Computed values

formula, symmetry, system, functional, remark, result, measured
GeSi11, "C222, #21", "Ge-site As (As(Ge)), 1 in every 4 substituted", DFT-r2SCAN, -, lattice constant a 5.461 Å; lattice constant b 16.37 Å; lattice constant c 5.449 Å; mean distance from the doped site to its 4 nearest neighbours 2.426 Å; change in volume per atom -0.233 %, -
Ta2RhC, R-3m, "V substituting for Ta, 1 in 14", DFT-r2SCAN, -, lattice constant a 3.052 Å; lattice constant c 20.31 Å; mean distance from the doped site to its 3 nearest neighbours 2.045 Å; change in volume per atom -1.148 %, -
Al4As3Sb, Cm, "S substituting for As (site 4 of 4), 4.17% S", DFT-r2SCAN, -, lattice constant a 13.43 Å; lattice constant b 8.179 Å; lattice constant c 9.786 Å; mean distance from the doped site to its 4 nearest neighbours 2.506 Å; change in volume per atom -0.093 %, -
Mg9Si5, P63/m, "Mn substituting for Si (site 3 of 3), 1 in 10", DFT-r2SCAN, -, lattice constant a 7.281 Å; lattice constant c 11.89 Å; mean distance from the doped site to its 9 nearest neighbours 2.929 Å; change in volume per atom 0.603 %, -
RbReO4 (rubidium perrhenate), "I4_1/a, #88", "Re-site Tc (Tc(Re)), 1 in every 8 substituted", DFT-r2SCAN, -, lattice constant a 5.884 Å; lattice constant c 13.01 Å; mean distance from the doped site to its 4 nearest neighbours 1.715 Å; change in volume per atom -0.062 %, -
Ag2In2SSe3, "C2, #5", "S-site Sb (Sb(S)), 1 in every 4 substituted", DFT-r2SCAN, -, lattice constant a 13.42 Å; lattice constant b 6.113 Å; lattice constant c 6.058 Å; mean distance from the doped site to its 4 nearest neighbours 2.737 Å; change in volume per atom 1.809 %, -
Y2Pt9Sb, "P4/mmm, #123", "Y-site Ti (Ti(Y)), 1 in every 4 substituted", DFT-r2SCAN, -, lattice constant a 4.052 Å; lattice constant c 12.15 Å; mean distance from the doped site to its 12 nearest neighbours 2.808 Å; change in volume per atom -2.058 %, -
MgV2O5, "Cmcm, #63", "vanadium-site Cd (Cd(V)), 12.5% Cd substitution", DFT-PBEsol, -, lattice constant a 3.600 Å; lattice constant b 9.986 Å; lattice constant c 11.16 Å; mean distance from the doped site to its nearest neighbour 2.102 Å; change in volume per atom -0.950 %, -
Sn4SiGe5, "Cm, #8", -, DFT-r2SCAN, -, lattice constant a 14.10 Å; lattice constant b 4.239 Å; lattice constant c 10.43 Å, -
Sr3Sn2O7, "Cmcm, #63", "O-site Ge (Ge(O)) (site 1 of 4), 1 in every 14 substituted", DFT-HSE06, -, lattice constant a 20.74 Å; lattice constant b 6.065 Å; lattice constant c 5.878 Å; mean distance from the doped site to its 2 nearest neighbours 2.547 Å; change in volume per atom 9.001 %, -
Pd3InSn, "C2/m, #12", -, DFT-r2SCAN, -, lattice constant a 9.862 Å; lattice constant b 4.033 Å; lattice constant c 8.678 Å; density 10.67 g/cm³; mean distance to the nearest neighbour 2.720 Å; β of the conventional cell 94.11 °, -
TaPtAl, "F-43m, #216", -, DFT-HSE06, -, lattice constant a 6.023 Å; density 12.25 g/cm³; mean distance to the nearest neighbour 2.608 Å; mean distance from Al to its 4 nearest neighbours 2.608 Å, -
BaLa2ZnS5, "I4/mcm, #140", -, DFT-PBEsol, -, lattice constant a 7.878 Å; lattice constant c 13.51 Å, "a = 7.982, c = 13.671 Å (tetragonal)"
Sb2Se2Te, "R3m, #160", "Se-site Cl (Cl(Se)) (6-fold site), 1 in every 14 substituted", r2SCAN+D3(BJ), -, lattice constant a 4.157 Å; lattice constant c 29.29 Å; mean distance from the doped site to its 6 nearest neighbours 3.104 Å; change in volume per atom 1.237 %, -
Mg5PdZn2, "Fmmm, #69", "Pd-site Ni (Ni(Pd)), 1 in every 4 substituted", DFT-PBEsol, "doubtful: the k-mesh, or the interpolation on it, may be too coarse", lattice constant a 9.703 Å; lattice constant b 9.785 Å; lattice constant c 12.38 Å, -
La2SnI2, "R-3m, #166", "La-site Y (Y(La)), 1 in every 14 substituted", r2SCAN+D3(BJ), -, lattice constant a 4.608 Å; lattice constant c 32.60 Å; mean distance from the doped site to its 6 nearest neighbours 3.151 Å; change in volume per atom -0.957 %, -
Ba2YB2O6Cl, "P2_1/m, #11", -, DFT-r2SCAN, -, lattice constant a 6.435 Å; lattice constant b 5.308 Å; lattice constant c 11.31 Å, -
Ca2SnO4, Pbam, "Pd substituting for Sn, 1 in 4", DFT-r2SCAN, -, lattice constant a 5.742 Å; lattice constant b 9.653 Å; lattice constant c 3.248 Å; mean distance from the doped site to its 6 nearest neighbours 2.059 Å; change in volume per atom -1.223 %, -
CoAsO4, "Imma, #74", "As-site Mo (Mo(As)), 1 in every 4 substituted", DFT-r2SCAN, -, lattice constant a 5.795 Å; lattice constant b 5.649 Å; lattice constant c 7.863 Å; mean distance from the doped site to its 6 nearest neighbours 1.974 Å; change in volume per atom 3.024 %, -
Ni3GeSi2, "P2_1/m, #11", -, DFT-r2SCAN, -, lattice constant a 5.702 Å; lattice constant b 3.155 Å; lattice constant c 7.945 Å; density 7.088 g/cm³; mean distance to the nearest neighbour 2.337 Å; β of the conventional cell 91.74 °, -
Pb7Se4Te3, "Cm, #8", "Se-site I (I(Se)) (site 2 of 4), 1 in every 12 substituted", DFT-PBEsol, -, lattice constant a 7.710 Å; lattice constant b 4.428 Å; lattice constant c 25.49 Å; mean distance from the doped site to its 6 nearest neighbours 3.324 Å; change in volume per atom 1.448 %, -
In4Al2P3As3, "Pmm2, #25", -, DFT-r2SCAN, -, lattice constant a 4.129 Å; lattice constant b 4.147 Å; lattice constant c 17.61 Å, -
Zr6Sn2O, "P4/mnc, #128", "Zr-site Hf (Hf(Zr)) (13-fold site), 1 in every 24 substituted", DFT-r2SCAN, -, lattice constant a 6.135 Å; lattice constant c 9.583 Å; change in volume per atom -0.163 %, -
tetragonal germania, -, "O-site H (H(O)), 1 in every 16 substituted", DFT-r2SCAN, -, lattice constant a 4.466 Å; lattice constant c 2.878 Å; mean distance from the doped site to its 3 nearest neighbours 1.939 Å; change in volume per atom 2.780 %, -